r2SCAN on r2SCAN+rVV10 geometries predicts that a surface Ru atom (bonded to 9 Ru, and to Cl of the adsorbate; level with the adsorbate-free surface's top heavy atom; one of 8 alike) beside the adsorbed product of the step TiCl2* → TiCl* + Cl* (earlier: TiCl4 dissociates at its bond to Cl, then the fragment gives Cl to the face) on bare Ru(0001) (coverage 0.99 per nm²) (remark: the product may have lower forms) has a ground-state Bader charge of Ru of 0.07 e, a Bader charge on Ru in the core-hole state, including the charge of the hole of -0.21 e and an initial-state ΔBE(Ru 3d5/2) range across like atoms (max − min) of 0.10 eV.